Simulation summary

Hf$_4$Au$_2$CN [P$\bar{3}$m1, #164]; r2SCAN; states at the Fermi level per eV per atom of its element (Hf 5d): 0.78; states at the Fermi level per eV per atom of its element (Au 5d): 0.11; states at the Fermi level per eV per atom of its element (C 2p): 0.16; states at the Fermi level per eV per atom of its element (N 2p): 0.089
Ca5Cu2Zn [I4/mcm]; r2SCAN; states at the Fermi level per eV per atom of its element (Ca 3d): 0.56; states at the Fermi level per eV per atom of its element (Cu 3d): 0.045; states at the Fermi level per eV per atom of its element (Zn 3d): 0.005
Mg$_2$Co$_2$Si [P4/mbm, #127]; r2SCAN; states at the Fermi level per eV per atom of its element (Co 3d): 1.29; states at the Fermi level per eV per atom of its element (Si 3p): 0.31
HfZrNiRh [F-43m]; r2SCAN; states at the Fermi level per eV per atom of its element (Hf 5d): 0.85; states at the Fermi level per eV per atom of its element (Zr 4d): 0.98; states at the Fermi level per eV per atom of its element (Ni 3d): 0.67; states at the Fermi level per eV per atom of its element (Rh 4d): 0.47
Th$_5$GeSb$_4$ [I4/m, #87]; r2SCAN+rVV10; states at the Fermi level per eV per atom of its element (Th 6d): 0.76; states at the Fermi level per eV per atom of its element (Th 5f): 0.37; states at the Fermi level per eV per atom of its element (Ge 4s): 0.006; states at the Fermi level per eV per atom of its element (Ge 4p): 0.12; states at the Fermi level per eV per atom of its element (Sb 5s): 0.006; states at the Fermi level per eV per atom of its element (Sb 5p): 0.11
D019 Ti3Ga [P63/mmc]; r2SCAN; states at the Fermi level per eV per atom of its element (Ti 3d): 0.71; states at the Fermi level per eV per atom of its element (Ga 4s): 0.017; states at the Fermi level per eV per atom of its element (Ga 4p): 0.11
PdTe$_5$ [P2/m, #10]; r2SCAN+rVV10; states at the Fermi level per eV per atom of its element (Pd 4d): 0.25; states at the Fermi level per eV per atom of its element (Te 5s): 0.024; states at the Fermi level per eV per atom of its element (Te 5p): 0.36
YHf2Pt2 [I4/mmm]; r2SCAN; states at the Fermi level per eV per atom of its element (Y 4d): 1.10; states at the Fermi level per eV per atom of its element (Hf 5d): 0.52; states at the Fermi level per eV per atom of its element (Pt 5d): 0.15